Task: estimate the Eliashberg theory (on r2SCAN's linear response, with PBEsol's spin-orbit correction) result for As1 Te4 Y5 [I4/mmm].
Answer: linear specific heat coefficient γel (r2SCAN, incl. any SOC correction) 13.84 mJ/(mol K²), superconducting transition temperature from anisotropic Eliashberg theory in r2SCAN, including any correction for spin-orbit coupling 0.5 K, λ 0.42, isotropic Eliashberg Tc (r2SCAN, SOC-corrected where applicable) 0.3 K, r2SCAN London penetration depth λL in the clean limit, including any SOC correction 64 nm and coherence length ξ of the defect-free superconductor from r2SCAN, with any correction for spin-orbit interaction 2122 nm